Sr3BN3 (P4/mmm)
functional: r2SCAN meta-GGA
mass density: 4.27 g/cc
energy relative to competing phases: -43 meV/atom
cohesive energy: 4.82 eV per atom

gold monobromide (Cmcm)
functional: r2SCAN+D4
mass density: 7.87 g/cc
energy relative to competing phases: 62 meV/atom
experimental value: AuBr (phase not stated): density = 7.9 g/cm³

Cd2Si7P7Te2 (P-3)
functional: r2SCAN+rVV10
mass density: 3.43 g/cc
energy relative to competing phases: 29 meV/atom
cohesive energy: 3.90 eV per atom

Li3GdF6 (P4/nmm)
functional: r2SCAN+rVV10
mass density: 4.73 g/cc
energy relative to competing phases: 74 meV/atom
cohesive energy: 5.08 eV per atom

Na2BeB2O5 (C2/c)
functional: GGA-PBEsol
mass density: 2.49 g/cc

Al3O3(PO4) (R3m)
functional: r2SCAN meta-GGA
mass density: 3.34 g/cc
energy relative to competing phases: 18 meV/atom
cohesive energy: 6.14 eV per atom

Ca3Zn7Si5 (I4mm)
functional: r2SCAN meta-GGA
mass density: 4.45 g/cc
energy relative to competing phases: 37 meV/atom
cohesive energy: 2.98 eV per atom
DOS at the Fermi level: 0.17 per eV per atom

CsVWO6 (Imma)
functional: r2SCAN meta-GGA
mass density: 6.00 g/cc
cohesive energy: 5.80 eV per atom

LiEu2GaSn2 (P3m1)
functional: r2SCAN+rVV10
mass density: 6.71 g/cc
energy relative to competing phases: 32 meV/atom
cohesive energy: 3.39 eV per atom
DOS at the Fermi level: 0.30 per eV per atom

calcium carbonate (P213)
functional: r2SCAN meta-GGA
mass density: 2.67 g/cc
energy relative to competing phases: 57 meV/atom
cohesive energy: 6.02 eV per atom
experimental value: CaCO3 (R-3c): cohesive energy = 2849.3 kJ/mol (298 K, enthalpy of atomisation at 298.15 K); CaCO3 (calcite, R-3c): density = 2.72 g/cm³

Pr4N2Se3 (C2/c)
functional: r2SCAN meta-GGA
mass density: 6.16 g/cc
energy relative to competing phases: -34 meV/atom

CaPtAl (Pnma)
functional: r2SCAN meta-GGA
mass density: 7.29 g/cc
energy relative to competing phases: -17 meV/atom
cohesive energy: 4.82 eV per atom
DOS at the Fermi level: 0.42 per eV per atom